Calculations on Fr$_2$Rb$_2$CdSb$_2$ (R$\bar{3}$m) with HSE06 yield a theoretical band gap E$_g$ of 1.02 eV.